Computed values

* substitutional F on the O site in amorphous In-Ga-O (In:Ga = 3:1), on a fourfold-coordinated O site with Ga (1.89, 1.98 Å) and In (2.15, 2.45 Å) neighbors in the defect-free host: DD-PBE0 (remark: a learned potential made the glass; not checked against measurements; one site in one model; includes a lasting rearrangement of the glass) Fermi level, counted upwards from the conduction band minimum, at which the ion takes two electrons and parts into a neutral O vacancy and a distant ion (charge +1) 0.80 eV
* Nb [Im$\bar{3}$m], Be impurity: optB86b-vdW on r²SCAN geometries (remark: the same calculation in r2SCAN missed its lab check on differences between solutes) equilibrium E$_a$ for diffusion via vacancies, from the ground-state site 3.30 eV
* bare Rh(111), C atom (bonded to 3 H and Si; one of 2 alike) of intact adsorbed SiMe2Cl2, coverage 1.01 per nm²: PBEsol ΔSCF on r²SCAN+rVV10 geometries (remark: its lab check passed, but had no case like this; at best metastable, as a reacted form is lower; the hole is probably overscreened in this small cell) BE(C 1s) relative to the Fermi edge with single-line experimental calibration 284.46 eV
* Ge(GeH$_3$)(OH)$_2$-H + H$_2$O$_2$ reaction (Ge–H oxidation, aqueous, Ge cluster model), 3 extra explicit H2O, [etchant] = 1 M, multistep oxidation pathway: ωB97M-V/SMD//B3LYP-D4 (remark: this method missed its lab check; in ωB97M-V/SMD it lies below a neighboring minimum, so is no barrier from that side) G(TS1) − ΣG(isolated reactants) at 25 °C (Ge–O bond formation and 2 H transfers) 87.6 kJ mol⁻¹
* W [Im$\bar{3}$m], free-standing (110) slab, 1.12 nm thick,, 5-atomic-layer slab, ordered F adsorption on the top side at a coverage of 7 × 10¹⁴ atoms/cm²: PBEsol + non-self-consistent spin-orbit coupling on rescaled r²SCAN geometries DOS(E$_F$) normalised by the number of atoms in the conductor 0.612 states/(eV atom)
* *CH$_3$OH → *CH$_2$OH + *H on CH$_2$CHCH$_2$*-precovered Ir(211), 1.8 CH$_2$CHCH$_2$* nm⁻², surface cell area 1.09 nm²: RPBE//rev-vdW-DF2 forward activation barrier from the adsorbed reactant 0.60 eV, reverse activation barrier from the separately adsorbed products 1.19 eV, coverage-induced shift of the transition-state energy from its clean-surface value, both relative to the gas phase 0.33 eV
* anatase TiO$_2$, Co$_\text{Ti}$ defect, total magnetization (μB): 3 for q = +2, 2 for q = +1, metastable minimum for q = +1: DD-r²SCAN (remark: the same atoms are lower as another defect; the spin is unsure; the carrier changes its orbital on the way; the host also self-traps holes; such barriers missed their lab check, and real ones can be far lower) Marcus activation energy for hole capture by the defect in charge state +1 0.03 eV
* a shorted capacitor of polar (Pca21) HfO2 (111) between Ru(0001) electrodes, 10 cation planes thick, hcp Ru strained to fit the film, abrupt single-domain model, polarization counted from cubic fluorite, planes counted from the interface that the polarization points away from: r²SCAN+rVV10 (remark: not checked against measurements) LDOS at E$_F$ (cation plane 7) 1.4e-05 per eV per cation, LDOS at E$_F$ (cation plane 8) 0.00030 per eV per cation, LDOS at E$_F$ (cation plane 9) 0.0062 per eV per cation, LDOS at E$_F$ (cation plane 10) 0.13 per eV per cation